DFT results

Hf2NiCu [Amm2]
functional: PBE
cell volume per atom: 17 Å3/atom

rhombohedral Co3NiSi4 [R3, #146], under biaxial strain of +3% in the (0001) plane
functional: GFN1-xTB (tight binding)
cell volume per atom: 12 Å3/atom